| Compound | Space group | System | Functional | Closest N-Mo contact [angstrom] |
|---|---|---|---|---|
| Mo (molybdenum) | Im-3m, No. 229 | interstitial N paired with F sitting off-centre in the Mo vacancy, 108-site supercell, F–N distance 2.51 Å, no shared host neighbors, F coordinated by 5 Mo and N by 5 Mo | r²SCAN | 2.02 |